With PBE0-D3(BJ)/SMD//B3LYP-D4, we obtain for the aqueous GaCl2(H2O)-PH2 + HF reaction (Ga–P cleavage, GaP cluster model) (3 further explicit waters, etchant at 1 mol/L, an alternative to the lowest path found, a path on which the metal first binds the new group) (remark: this method missed its lab check; the metal has fewer neighbors than in many solids, so may react far more easily than its film; the metal may hold too few waters; ωB97M-V's barriers on metals are below measured ones) a Gibbs free energy barrier at 25 °C (largest rise from the reactants or any preceding minimum) of 40.8 kJ/mol.
With ωB97M-V/SMD//B3LYP-D4, we obtain for the aqueous oxidation of the Si-Si bond of Si(OSiH3)(SiH3)(OH)-SiH3 (a cluster model of silicon with oxygen) by peracetic acid (3 further explicit waters, etchant at 1 mol/L, multistep oxidation) (remark: this method missed its lab check) a Gibbs free energy barrier at 25 °C (largest rise from the reactants or any preceding minimum) of 81.4 kJ/mol, a log10 of the Eyring rate constant per bond (s⁻¹) at 25 °C and 1 M etchant of -1.5 and a base-10 logarithm of the second-order rate constant per bond in L/(mol·s) from the Eyring equation at 25 °C and infinite dilution of -1.5.
Calculations on Si-Br bond breaking in SiH3-Br (etch species: HF2⁻, solvent: water) (3 further explicit waters, etchant at 1 mol/L, an alternative to the lowest path found, associative path) with r2SCAN-D4/SMD//B3LYP-D4 (remark: this method missed its lab check; rough, as a constrained structure stands in for a saddle) yield a Gibbs free energy barrier at 25 °C (largest rise from the reactants or any preceding minimum) of 38.4 kJ/mol.
Calculations on H3O⁺-assisted hydrolysis of SiF3–OSiH3 (a cluster mimicking SiO2) at the Si–O bond in water (3 further explicit waters, etchant at 1 mol/L, associative path) with DLPNO-CCSD(T)/CBS//B3LYP-D4 plus ωB97M-V/SMD solvation (remark: this method missed its lab check; probably too high, as the hydronium must stay beside the bond) yield a Gibbs free energy barrier at 25 °C (largest rise from the reactants or any preceding minimum) of 80.5 kJ/mol and a log10 of the Eyring rate constant per bond (s⁻¹) at 25 °C and 1 M etchant of -1.3.
With PBE0-D3(BJ)/SMD//B3LYP-D4, we obtain for the aqueous cleavage of the Si-O bond of Si(OH)3-OSi(OH)3 (a cluster model of SiO2) by water (4 further explicit waters, in pure water, associative path) (remark: this method missed its lab check) a Gibbs free energy barrier at 25 °C (largest rise from the reactants or any preceding minimum) of 78.9 kJ/mol and a decadic logarithm of the Eyring–Polanyi rate per bond in s⁻¹ at 25 °C in neat water of -1.0.
With ωB97M-V/SMD//B3LYP-D4, we obtain for the aqueous cleavage of the Si-N bond of Si(SiH3)(NH2)2-NHSiH3 (a cluster model of silicon-rich nitride) by H3PO4 (3 further explicit waters, etchant at 1 mol/L, associative path) (remark: this method missed its lab check; probably overstates the barrier, as another protonated group would leave first; ωB97M-V's Si-N barriers are far below those from measured etch rates) a Gibbs free energy barrier at 25 °C (largest rise from the reactants or any preceding minimum) of 67.9 kJ/mol and a log10 of the Eyring rate constant per bond (s⁻¹) at 25 °C and 1 M etchant of 0.9.
With PBE0-D3(BJ)/SMD//B3LYP-D4, we obtain for the aqueous reaction SiF3-CH3 + H2O (Si–C cleavage, low-k organosilicate cluster model) (2 further explicit waters, in pure water, associative path) (remark: this method missed its lab check) a Gibbs free energy barrier at 25 °C (largest rise from the reactants or any preceding minimum) of 150.0 kJ/mol and a decadic logarithm of the Eyring–Polanyi rate per bond in s⁻¹ at 25 °C in neat water of -13.5.
With ωB97M-V/C-PCM//B3LYP-D4, we obtain for the Si-Si oxidation step for Si in HF/H2O2/H2O solution (cluster model: Si(OH)3-SiH3) (3 further explicit waters, etchant at 1 mol/L, its parts already together, multistep oxidation) (remark: this method missed its lab check) a Gibbs free energy barrier at 25 °C (largest rise from the reactants or any preceding minimum) of 98.6 kJ/mol and a log10(k_Eyring/s⁻¹) per bond at 25 °C with 1 mol/L pre-associated etchant of -4.5.
With PBE0-D3(BJ)/SMD//B3LYP-D4, we obtain for the aqueous Sn(OH)3-OSn(OH)3 + HBr reaction (Sn–O cleavage, SnO2 cluster model) (3 further explicit waters, etchant at 1 mol/L, its parts already together, a path on which the metal first binds the new group) (remark: this method missed its lab check; the metal has fewer neighbors than in many solids, so may react far more easily than its film; the metal may hold too few waters; ωB97M-V's barriers on metals are below measured ones; forms with a further bridge, which can be much lower, were left out) a Gibbs free energy barrier at 25 °C (largest rise from the reactants or any preceding minimum) of 43.9 kJ/mol and a log10(k_Eyring/s⁻¹) per bond at 25 °C with 1 mol/L pre-associated etchant of 5.1.
Calculations on Si nitride Si-N bond cleavage by OH⁻ (Si(NH2)2(OH)-NHSiH3 cluster, aqueous phase) (3 further explicit waters, etchant at 1 mol/L, associative path) with LC-ωPBE-D3(BJ)/SMD//B3LYP-D4 (remark: this method missed its lab check; ωB97M-V's Si-N barriers are far below those from measured etch rates) yield a Gibbs free energy barrier at 25 °C (largest rise from the reactants or any preceding minimum) of 60.1 kJ/mol and a log10 of the Eyring rate constant per bond (s⁻¹) at 25 °C and 1 M etchant of 2.3.
Calculations on aqueous-phase scission of the silicon–oxygen bond in Si(OH)2F-OSi(OH)3 (a molecular model for SiO2) by the OH⁻ ion (2 further explicit waters, etchant at 1 mol/L, an alternative to the lowest path found, associative path) with PBE0-D3(BJ)/SMD//B3LYP-D4 (remark: this method missed its lab check) yield a Gibbs free energy barrier at 25 °C (largest rise from the reactants or any preceding minimum) of 45.6 kJ/mol.
Calculations on Si–N bond cleavage in Si(NHSiH3)2F-NHSiH3 (a silicon nitride cluster model) by OH⁻ with N(CH3)4⁺ in aqueous solution (3 further explicit waters, etchant at 1 mol/L, its parts already together, associative path) with ωB97M-V/SMD//B3LYP-D4 (remark: this method missed its lab check; ωB97M-V's Si-N barriers are far below those from measured etch rates) yield a Gibbs free energy barrier at 25 °C (largest rise from the reactants or any preceding minimum) of 38.0 kJ/mol and a log10(k_Eyring/s⁻¹) per bond at 25 °C with 1 mol/L pre-associated etchant of 6.1.
With r2SCAN-D4/SMD//B3LYP-D4, we obtain for Y silicate Y-O scission by HF2⁻ (Y(OH)2(H2O)-OSi(OH)3 cluster, aqueous phase) (3 further explicit waters, etchant at 1 mol/L, an alternative to the lowest path found, a path on which the metal first binds the new group) (remark: this method missed its lab check; the metal has fewer neighbors than in many solids, so may react far more easily than its film; the metal may hold too few waters; ωB97M-V's barriers on metals are below measured ones; forms with a further bridge, which can be much lower, were left out) a Gibbs free energy barrier at 25 °C (largest rise from the reactants or any preceding minimum) of 40.3 kJ/mol.
With PBE0-D3(BJ)/SMD//B3LYP-D4, we obtain for the reaction of H2O2 with Ga(OH)2(H2O)–OGa(OH)2(H2O) (model compound for Ga2O3) in water that cleaves the Ga–O linkage but not the reagent's O–O bond (3 further explicit waters, etchant at 1 mol/L, a path on which the metal first binds the new group) (remark: this method missed its lab check; the metal has fewer neighbors than in many solids, so may react far more easily than its film; the metal may hold too few waters; ωB97M-V's barriers on metals are below measured ones; forms with a further bridge, which can be much lower, were left out) a Gibbs free energy barrier at 25 °C (largest rise from the reactants or any preceding minimum) of 41.3 kJ/mol and a log10 of the Eyring rate constant per bond (s⁻¹) at 25 °C and 1 M etchant of 5.6.
Calculations on Si-Si scission by OH⁻(aq) (Si model cluster: SiH(OH)2-SiH3) (3 further explicit waters, etchant at 1 mol/L, associative path) with DLPNO-CCSD(T)/CBS//B3LYP-D4 plus ωB97M-V/SMD solvation (remark: this method missed its lab check) yield a Gibbs free energy barrier at 25 °C (largest rise from the reactants or any preceding minimum) of 43.2 kJ/mol and a log10 of the Eyring rate constant per bond (s⁻¹) at 25 °C and 1 M etchant of 5.2.
With ωB97M-V/C-PCM//B3LYP-D4, we obtain for the aqueous cleavage of the Si-O bond of SiF3-OSi(CH3)3 (a cluster model of a silylated oxide or low-k film) by HF with H3O⁺ (3 further explicit waters, etchant at 1 mol/L, its parts already together, associative path) (remark: this method missed its lab check) a Gibbs free energy barrier at 25 °C (largest rise from the reactants or any preceding minimum) of 80.7 kJ/mol and a log10(k_Eyring/s⁻¹) per bond at 25 °C with 1 mol/L pre-associated etchant of -1.3.